{"formula": "m-ZrO2", "case": "substitutional Au on the Zr site (Au(Zr)), charge +2, spin 1/2, about C1 symmetry, nucleus: O with 1 Au at 2.01 Å and 2 Zr at 2.18 to 2.26 Å, 2.64 Å from the atom with the most spin", "xc": "HSE06", "principal component of A(¹⁷O) with the smallest absolute value [MHz]": 0.24, "¹⁷O A-tensor eigenvalue of intermediate magnitude [MHz]": 0.88, "largest-magnitude principal value of the ¹⁷O hyperfine tensor [MHz]": -19.3, "core-polarisation term of the isotropic ¹⁷O HFCC [MHz]": 5.58}